Computed values

The band of the bend of OH bonded to Ru and Si (one mode per cell) at the reacting site before the step O-Ru(C5H5)* + H2O + H2O → O-Ru(OH)* + CpH + H2O (earlier: RuCp2 binds at O-H and loses Cp as CpH) on alpha-cristobalite SiO<sub>2</sub> (101) surface carrying 4.9 × 10¹⁴ single silanols/cm² (1.6 nm² per periodic cell) was studied in r2SCAN+rVV10 (remark: such values missed their lab check in r2SCAN+rVV10), where its harmonic wavenumber equals 973 1/cm.